DFT results

When the neutral B interstitial (B_i) in Ir6Sc5Sn [C2/m] (24-atom cell, μi = μi(pure element)) is calculated with r²SCAN, the formation energy E_f is 1.96 eV.
We ran LDA on a neutral vacancy on the Y sublattice (V_Y) (next to 5 Al, 6 Y and 4 Zn) in Al3Y3Zn2 [Cmcm] (48-atom cell, μi = μi(pure element)) (remark: doubtful: it includes the strain energy of another functional's geometry) and found that its formation energy E_f is 3.02 eV.
When a neutral Rh interstitial in La2Rh4AuAs3 [P-4m2] (30-atom cell, from the pure elements) is calculated with PBEsol, the formation energy E_f is 1.66 eV.
When a neutral vacancy on the Si sublattice (V_Si) (next to 3 Pt) in IrMg4PtSi2 [P-6m2] (32-atom cell, μi = μi(pure element)) is calculated with r²SCAN (remark: doubtful), the formation energy E_f is 1.68 eV.
When a neutral vacancy on the B sublattice (V_B) in Al3As2BP2 [R3m] (32-atom cell, μi = μi(pure element)) is calculated with LDA (remark: doubtful: it includes the strain energy of another functional's geometry), the formation energy E_f is 0.73 eV.
When a neutral vacancy on the Ta sublattice (v_Ta) (next to 1 Al, 12 Cr and 3 Ta) in AlCr7Ta3V [P3m1] (36-atom cell, μi = μi(pure element)) is calculated with r²SCAN, the formation energy E_f is 5.39 eV.
When a neutral vacancy on the Rh sublattice (V_Rh) (site 2 of 3) in Ge3HfLa2Rh4 [P-4m2] (30-atom cell, μi = μi(pure element)) is calculated with r2SCAN+SOC (remark: doubtful: it includes the strain energy of another functional's geometry), the formation energy E_f is 2.19 eV.
When a neutral vacancy on the As sublattice (V_As) (site 3 of 3) in As5Ga6P [C2] (36-atom cell, μi = μi(pure element)) is calculated with PBEsol, the formation energy E_f is 3.23 eV.